{"formula": "BaBi2O6", "sg": "P-31m", "case": "(10-11) surface, 11.1 Å film", "xc": "HSE06 hybrid DFT", "calculated smallest direct gap [eV]": 2.778, "experiment": "bulk BaBi2O6 (P-31m): optical gap = 2.6 eV (diffuse reflectance)"}
{"formula": "tetragonal Bi2YbO4Cl", "sg": "#123", "case": "neutral chlorine self-interstitial, 32-atom cell, from the pure elements", "xc": "SevenNet-0 (machine-learned potential)", "formation energy [eV]": 1.39}
{"formula": "monoclinic AlGaInCoIr2Ti3", "sg": "#6", "xc": "r2SCAN meta-GGA", "remark": "doubtful: it includes the strain energy of another functional's geometry", "energy of mixing from Ti3Ir2CoGa2Al and Ti3Ir2CoIn2Al in the Amm2 structure [meV/atom]": 1.127}
{"formula": "rhombohedral CdZn3RhY", "sg": "#160", "xc": "GGA-PBEsol", "remark": "doubtful: the gap is so narrow that the bands may be inverted", "mean electron effective mass [m_e]": 0.69}